{"compound": "1.25-micron-thick Al₃InP₄ with 1E15/cm³ doping", "method": "PBE phonon scattering with HSE06-matched bands in an energy-diffusion equation", "electrons' drift velocity at breakdown [10⁷ cm/s]": 0.663}